| Formula | Symmetry | Case | Method | Remark | Result |
|---|---|---|---|---|---|
| BH* dissociation to B* and H* on the W(110) surface | - | - | harmonic transition-state theory on r2SCAN+rVV10//rev-vdW-DF2 | the same calculation in rev-vdW-DF2 missed its lab check on barriers | log10 of the forward rate constant in s⁻¹ at 200 °C 8.7; log10 of the forward rate constant in s⁻¹ at 300 °C 9.4; log10 of the forward rate constant in s⁻¹ at 400 °C 9.9; log10 of the reverse rate constant in s⁻¹ at 300 °C, per site at unit coverages 8.3 |
| bare Cu(111) | - | reaction HfCp(OMe)3 → Hf(OMe)3* + C5H5* (HfCp(OMe)3 = (cyclopentadienyl)trimethoxohafnium), 0.88 nm² cell | RPBE//r2SCAN+rVV10 | r2SCAN+rVV10 missed its lab check on barriers; crowded by its periodic images | E_a from the adsorbed state 1.12 eV; apparent barrier (transition state vs. separated reactants) 2.40 eV |
| reaction Cu(dmap)2* → Cu(CH3N(CH3)CH2CH(CH2)O)(dmap)* + H* on Al-terminated θ-CuAl2(001) precovered with 3.8 CH3 per nm² | - | 1.83 nm² cell, dmap: 1-dimethylamino-2-propoxide | rev-vdW-DF2 | this method missed its lab check on clean surfaces' barriers; the surface itself rearranges; the layer rearranges into a higher form than its reference, and a lower one may exist; the search may have missed a lower arrangement of the layer; it binds differently on the clean surface | TS energy shift, covered minus clean surface, gas-referenced -0.06 eV |
| gaseous MoH2 | - | name: molybdenum dihydride | B2GP-PLYP-D3(BJ)//ωB97X-D3(BJ) | not checked against measurements | ionisation energy (vertical) 8.24 eV; adiabatic ionisation potential (AIP) for forming the rearranged cation 6.96 eV; VEA 0.30 eV; adiabatic electron affinity (AEA) 0.93 eV; anion VDE 2.06 eV |
| methylated amorphous SiO2 (a model of SiOCH), with 2.8 Si-CH3 and 1.4 OH per nm² | - | GeCl4 adsorbed, 1.45 nm² cell | transition-state theory on rev-vdW-DF2//r2SCAN+rVV10 | not checked against measurements; one patch of a glass that a learned potential made; the slab may have a lower form | activation energy of non-dissociative desorption at 250 °C (Arrhenius) 0.31 eV; lg(k_des/s⁻¹), molecular desorption, T = 150 °C 12.1; lg(k_des/s⁻¹), molecular desorption, T = 250 °C 12.8 |
| tantalum iridium telluride | Pmn2₁ | r2SCAN structure, axes a < b < c | r2SCAN + Boltzmann transport with a constant mean free path | this method missed its lab check; without dispersion, so weakly bound layers or chains may lie too far apart; its Fermi surface is small, so slight doping could change this greatly; a component's sign depends on the scattering that is assumed; the bands' parts of the mean Hall coefficient nearly cancel, so unequal scattering could change even its sign; so anisotropic that a polycrystal's value can lie far from the mean | ordinary R_H at 295 K (H ∥ a, low-field limit, negative if electron-like) 537 ×10⁻¹⁰ m³/C; ordinary R_H at 295 K (H ∥ b, low-field limit, negative if electron-like) 119 ×10⁻¹⁰ m³/C; R_H (ordinary, B → 0, B ∥ c, T = 295 K, negative if electron-like) -209 ×10⁻¹⁰ m³/C; 295 K ordinary Hall coeff. (low field, avg. over directions, − for electrons, + for holes) 149 ×10⁻¹⁰ m³/C |
| a Si dangling bond (backed by three Si) near the interface of HfO2/SiO2 on Si(001) | - | 0.6 Å into the Si from interface 4, the lower (001) face of Si against SiO2, total charge 0, reaction: Si• + H2O → Si-OH + H | hybrid DFT (HSE06) | one path at one site in one model; the released atom ends up bonded, not free; not checked against measurements | energy barrier from the initial state to the transition state 1.21 eV; activation energy of the reverse reaction 0.88 eV; E_FS − E_IS 0.33 eV |
| one Pt atom on defect-free freestanding single-layer 1H-MoTe₂ | - | where it lands, in a periodic sheet of 63 atoms | r2SCAN+rVV10 | - | highest occupied molecular orbital (HOMO) energy with respect to the vacuum on the atom's side of the sheet -5.03 eV; lowest unoccupied eigenvalue aligned to the electrostatic vacuum potential on the atom's side -3.86 eV |